According to DFT (r2SCAN), Cr2Ge (space group I4/mmm) has an E_form of 0.0 eV/atom.
At the r2SCAN+rVV10 level, monoclinic GeSb2Se6 (space group P21/m, no. 11) shows a ρ_calc of 5.42 g/cc, a signed distance to the hull of all other phases (positive above) of 52 meV per atom and an atomisation energy per atom of 3.08 eV/atom.